First-principles data

At the ωB97X-D3(BJ) level, the gas-phase oxidative addition Rh(MeCp) + Si2H6 → Rh(MeCp)(SiH3)2 shows a transition-state entropy at 298 K and 1 bar (relative to the separated reactants, triplet path, step 2 of 2) of -167.8 J/(mol K) and a zero-point contribution to the transition-state enthalpy (relative to the separated reactants, triplet path, step 2 of 2) of 2.6 kJ/mol.
According to ωB97X-D3(BJ), the gas-phase protolysis Ni(acac)2 + N2H4 → Ni(NH2NH)(acac) + Hacac (Hacac: acetylacetone (enol), acac: acetylacetonate) (remark: a ground state's spin is unsure; spin-contaminated) has an entropy of the singlet transition state for step 1 of 2 relative to the separated reactants at 298 K and 1 bar of -185.3 J/(mol K) and a ZPE correction to the TS enthalpy relative to the isolated reactants (singlet surface, step 1 of 2) of 5.0 kJ/mol.
At the ωB97X-D3(BJ) level, the gas-phase insertion MoO2I2 + SiCl2 → MoO2(SiCl2I)I shows an entropy of the singlet transition state for step 2 of 2 relative to the separated reactants at 298 K and 1 bar of -187.7 J/(mol K) and a ZPE correction to the TS enthalpy relative to the isolated reactants (singlet surface, step 2 of 2) of 4.5 kJ/mol.
At the ωB97X-D3(BJ) level, the homogeneous gas reaction in which Ni(PF3)3 oxidatively adds SiH4 to afford NiH(SiH3)(PF3)3 shows a transition-state entropy at 298 K and 1 bar (relative to the separated reactants, triplet path) of -124.4 J/(mol K) and a zero-point contribution to the transition-state enthalpy (relative to the separated reactants, triplet path) of -2.3 kJ/mol.
At the ωB97X-D3(BJ) level, the gas-phase reaction HfCpCl3 + SiH3OSiOSiH3 → Hf(SiCl(OSiH3)2)CpCl2 (second reactant: a molecular model of a twofold Si, which is a silylene; surface modeled: silica) (remark: another of the model's groups binds in the highest saddle, which may lie too low) shows an entropy of the singlet transition state for step 1 of 2 relative to the separated reactants at 298 K and 1 bar of -232.3 J/(mol K) and a ZPE correction to the TS enthalpy relative to the isolated reactants (singlet surface, step 1 of 2) of 6.5 kJ/mol.
At the ωB97X-D3(BJ) level, the gas-phase oxidative addition RhCp + Si2H6 → Rh(SiH3)2Cp shows a transition-state entropy at 298 K and 1 bar (relative to the separated reactants, triplet path, step 2 of 2) of -151.4 J/(mol K) and a zero-point contribution to the transition-state enthalpy (relative to the separated reactants, triplet path, step 2 of 2) of 2.3 kJ/mol.
At the ωB97X-D3(BJ) level, the gas-phase reaction SiCl(CH3)3 + Si(NH2)(OSiH3)3 → Si(CH3)3(NHSi(OSiH3)3) + HCl (second reactant: a molecular model of an amino group on oxide; surface modeled: silicon oxynitride) shows an entropy of the singlet transition state for step 2 of 2 relative to the separated reactants at 298 K and 1 bar of -211.4 J/(mol K) and a ZPE correction to the TS enthalpy relative to the isolated reactants (singlet surface, step 2 of 2) of -4.7 kJ/mol.
According to ωB97X-D3(BJ), the gas-phase oxidative addition Ru(Me-amd)2(CO) + HCl → RuH(Me-amd)2Cl(CO) (Me-amd: N,N'-dimethylacetamidinate) has an entropy of the singlet transition state for step 1 of 2 relative to the separated reactants at 298 K and 1 bar of -137.2 J/(mol K) and a ZPE correction to the TS enthalpy relative to the isolated reactants (singlet surface, step 1 of 2) of 3.9 kJ/mol.
At the ωB97X-D3(BJ) level, the bimolecular gas-phase exchange MoO2Br2 + BCl3 → MoO2BrCl + BBrCl2 shows an entropy of the singlet transition state for step 1 of 2 relative to the separated reactants at 298 K and 1 bar of -171.4 J/(mol K) and a ZPE correction to the TS enthalpy relative to the isolated reactants (singlet surface, step 1 of 2) of 0.7 kJ/mol.
According to ωB97X-D3(BJ), the bimolecular gas-phase exchange WOCl4 + Al(CH3)3 → WO(CH3)Cl3 + Al(CH3)2Cl has an entropy of the singlet transition state for step 2 of 2 relative to the separated reactants at 298 K and 1 bar of -184.2 J/(mol K) and a ZPE correction to the TS enthalpy relative to the isolated reactants (singlet surface, step 2 of 2) of 8.4 kJ/mol.
According to ωB97X-D3(BJ), the gas-phase oxidative addition Ni(CO)3 + HI → NiHI(CO)3 has an entropy of the singlet transition state for step 2 of 2 relative to the separated reactants at 298 K and 1 bar of -143.1 J/(mol K) and a ZPE correction to the TS enthalpy relative to the isolated reactants (singlet surface, step 2 of 2) of 7.2 kJ/mol.
At the ωB97X-D3(BJ) level, the bimolecular gas-phase exchange RhCl(PF3)2 + Al(CH3)3 → Rh(CH3)(PF3)2 + Al(CH3)2Cl shows an entropy of the singlet transition state for step 1 of 2 relative to the separated reactants at 298 K and 1 bar of -210.2 J/(mol K) and a ZPE correction to the TS enthalpy relative to the isolated reactants (singlet surface, step 1 of 2) of 8.3 kJ/mol.
According to ωB97X-D3(BJ), the gas-phase ligand exchange MoH2Cp2 + AlCl3 → MoH2CpCl + AlCpCl2 has an entropy of the singlet transition state for step 1 of 2 relative to the separated reactants at 298 K and 1 bar of -183.9 J/(mol K) and a ZPE correction to the TS enthalpy relative to the isolated reactants (singlet surface, step 1 of 2) of 3.3 kJ/mol.
At the ωB97X-D3(BJ) level, the gas-phase silylation Pt(CH3)2(cod) + Si2H6 → Pt(SiH3)(CH3)(cod) + SiH3CH3 (cod: 1,5-cyclooctadiene) shows an entropy of the singlet transition state for step 2 of 2 relative to the separated reactants at 298 K and 1 bar of -185.1 J/(mol K) and a ZPE correction to the TS enthalpy relative to the isolated reactants (singlet surface, step 2 of 2) of 11.3 kJ/mol.
According to ωB97X-D3(BJ), the gas-phase ligand exchange Rh(C2H4)2Cp + Al(CH3)3 → Rh(C2H4)2(CH3) + Al(CH3)2Cp has an entropy of the singlet transition state for step 1 of 2 relative to the separated reactants at 298 K and 1 bar of -215.6 J/(mol K) and a ZPE correction to the TS enthalpy relative to the isolated reactants (singlet surface, step 1 of 2) of 7.0 kJ/mol.
According to ωB97X-D3(BJ), the silyl-transfer reaction Ir(CH2CHCH2)(CO)3 + Si2H6 → Ir(SiH3)(CO)3 + SiH3CH2CHCH2 in the gas phase has an entropy of the singlet transition state for step 2 of 2 relative to the separated reactants at 298 K and 1 bar of -168.9 J/(mol K) and a ZPE correction to the TS enthalpy relative to the isolated reactants (singlet surface, step 2 of 2) of 5.6 kJ/mol.
According to ωB97X-D3(BJ), the gas-phase protolysis NbCl5 + N2H4 → Nb(NH2NH)Cl4 + HCl has an entropy of the singlet transition state for step 1 of 2 relative to the separated reactants at 298 K and 1 bar of -187.3 J/(mol K) and a ZPE correction to the TS enthalpy relative to the isolated reactants (singlet surface, step 1 of 2) of 6.0 kJ/mol.
According to ωB97X-D3(BJ), the gas-phase ligand exchange Cu(dmap)2 + BH3 → CuH(dmap) + BH2OCH(CH2N(CH3)2)(CH3) (dmap: 1-dimethylamino-2-propoxide) has a transition-state entropy at 298 K and 1 bar (relative to the separated reactants, doublet path, step 1 of 2) of -173.7 J/(mol K) and a zero-point contribution to the transition-state enthalpy (relative to the separated reactants, doublet path, step 1 of 2) of 19.5 kJ/mol.
According to ωB97X-D3(BJ), the gas-phase addition MoOCl4 + BCl3 → Mo(BCl2O)Cl5 has an entropy of the singlet transition state for step 2 of 2 relative to the separated reactants at 298 K and 1 bar of -177.3 J/(mol K) and a ZPE correction to the TS enthalpy relative to the isolated reactants (singlet surface, step 2 of 2) of 2.9 kJ/mol.
According to ωB97X-D3(BJ), the gas-phase silylation Pt(acac)2 + SiH4 → Pt(SiH3)(acac) + Hacac (Hacac: acetylacetone (enol), acac: acetylacetonate) has an entropy of the singlet transition state for step 1 of 2 relative to the separated reactants at 298 K and 1 bar of -110.3 J/(mol K) and a ZPE correction to the TS enthalpy relative to the isolated reactants (singlet surface, step 1 of 2) of 0.1 kJ/mol.
According to ωB97X-D3(BJ), the gas-phase ligand exchange SiBr4 + AlH3 → SiHBr3 + AlH2Br has an entropy of the singlet transition state for step 2 of 2 relative to the separated reactants at 298 K and 1 bar of -140.8 J/(mol K) and a ZPE correction to the TS enthalpy relative to the isolated reactants (singlet surface, step 2 of 2) of 12.7 kJ/mol.
At the ωB97X-D3(BJ) level, the gas-phase ligand exchange Ir(acac)(cod) + BH3 → IrH(cod) + BH2OC(CH3)(CHC(CH3)(O)) (acac: acetylacetonate, cod: 1,5-cyclooctadiene) shows an entropy of the singlet transition state for step 2 of 2 relative to the separated reactants at 298 K and 1 bar of -155.5 J/(mol K) and a ZPE correction to the TS enthalpy relative to the isolated reactants (singlet surface, step 2 of 2) of 12.7 kJ/mol.
At the ωB97X-D3(BJ) level, the gas-phase ligand exchange WO2Cl2 + AlH3 → WH(O)2Cl + AlH2Cl shows an entropy of the singlet transition state for step 2 of 2 relative to the separated reactants at 298 K and 1 bar of -153.2 J/(mol K) and a ZPE correction to the TS enthalpy relative to the isolated reactants (singlet surface, step 2 of 2) of 12.9 kJ/mol.
According to ωB97X-D3(BJ), the gas-phase ligand exchange MoCp(CO)2(NO) + AlH3 → MoH(CO)2(NO) + AlH2Cp has an entropy of the singlet transition state for step 1 of 2 relative to the separated reactants at 298 K and 1 bar of -158.7 J/(mol K) and a ZPE correction to the TS enthalpy relative to the isolated reactants (singlet surface, step 1 of 2) of 5.4 kJ/mol.